compound	symmetry	theory	magnetic moment [μB/atom]
RbTlMnO₄	P1	PBE+U	0.14